Calculated properties

NdTm3S6 (space group P21/m) by DFT (r2SCAN) -> average volume of neodymium atoms by Bader partitioning 18.6 Å³, average volume of thulium atoms by Bader partitioning 14.4 Å³, average volume of sulfur atoms by Bader partitioning 27.8 Å³